Calculated properties

When GdNiO2 in P4/mmm is calculated with DFT (PBEsol), the near-Fermi-level density of states (DOS, window half-width ≈ 0.2 eV) is 0.370 states/eV per atom, the avg. Fermi velocity v_F is 4.175 10⁵ m/s, the spin polarization ratio near the Fermi energy is -11.11 %, the Hill-averaged shear modulus G_H is 80.64 GPa, the Hill-averaged Young's modulus is 210.3 GPa and the c11 is 386.3 GPa.
We ran DFT (PBEsol) on A15 Mo3Al in Pm-3n (+0.75% biaxial strain in the (111) plane) (remark: doubtful: the average over energy may be far from the value at the Fermi level itself, and can even change the other way) and found that its near-Fermi-level density of states (DOS, window half-width ≈ 0.2 eV) is 0.445 states/eV per atom.
We ran MS-PBEl on Ti2InN in P63/mmc (+3% biaxial strain in the (0001) plane, other dimensions held) and found that its near-Fermi-level density of states (DOS, window half-width ≈ 0.2 eV) is 0.643 states/eV per atom, its ΔE vs. the undeformed cell is 23.70 meV/atom and its mean biaxial stress (tension positive) is 7.840 GPa.
We ran DFT (r2SCAN) on Ti4RuAu in P4/mmm and found that its near-Fermi-level density of states (DOS, window half-width ≈ 0.2 eV) is 0.560 states/eV per atom.
When RhPd₃ in C2/m, monoclinic is calculated with DFT (PBEsol) (remark: doubtful), the near-Fermi-level density of states (DOS, window half-width ≈ 0.2 eV) is 2.016 states/eV per atom.
When Hf₃In₂ in R-3m, rhombohedral (at 2 GPa) is calculated with AM05, the near-Fermi-level density of states (DOS, window half-width ≈ 0.2 eV) is 0.939 states/eV per atom.
We ran hybrid DFT (HSE06) on CaTiIrAl in P4/nmm, tetragonal (remark: doubtful: the average over energy may be far from the value at the Fermi level itself, and can even change the other way) and found that its near-Fermi-level density of states (DOS, window half-width ≈ 0.2 eV) is 0.076 states/eV per atom.
We ran DFT (r2SCAN) on Zn₃SnO in Pm-3m, cubic and found that its near-Fermi-level density of states (DOS, window half-width ≈ 0.2 eV) is 0.347 states/eV per atom.
When Ge₂HgS₂Te in P-3m1, trigonal is calculated with optB86b-vdW, the near-Fermi-level density of states (DOS, window half-width ≈ 0.2 eV) is 0.190 states/eV per atom.
When Sr₂MoAgO₆ in C2/m, monoclinic (lattice parameters set to Ba₂MoAgO₆ values) is calculated with DFT (PBEsol), the near-Fermi-level density of states (DOS, window half-width ≈ 0.2 eV) is 0.479 states/eV per atom.
When Co3Si in P63/mmc (+3% uniaxial strain along [1-100]) is calculated with DFT (r2SCAN), the near-Fermi-level density of states (DOS, window half-width ≈ 0.2 eV) is 0.955 states/eV per atom, the ΔE vs. the undeformed cell is 10.54 meV/atom and the uniaxial stress (+ tensile, − compressive) is 10.76 GPa.
When Pd₂Cu₂Sn in C2/m, monoclinic (+1% (001) biaxial strain) is calculated with DFT (PBEsol), the near-Fermi-level density of states (DOS, window half-width ≈ 0.2 eV) is 0.391 states/eV per atom, the ΔE vs. the undeformed cell is 0.641 meV/atom and the mean biaxial stress (tension positive) is 0.834 GPa.